At the DD-PBE0 on HSE06 geometries level, C on O's site next to F on O's site in monoclinic ZrO2 (P21/c) (charge 0, spin 1/2, on the O site with 4 Zr at a mean 2.21 Å and the O site with 3 Zr at a mean 2.09 Å, about C1 symmetry, nucleus: Zr with 6 O at 2.08 to 2.26 Å and 1 C at 2.27 Å, 2.27 Å from the atom with the most spin) (remark: this charge is never the stable one; the isotropic part lacks core polarization) shows an axial ⁹¹Zr hyperfine coupling b (A∥ = a + 2b) of -7.72 MHz.